DFT results

Formula & Symmetry & System & Functional & Density of states within about 0.4 eV of the Fermi level [states/eV per atom] \\
\hline
Ti6CN5 & P2/m, no. 10 & vanadium substitutional on titanium (site 1 of 4), with 8.33% vanadium & DFT (PBEsol) & 0.399 \\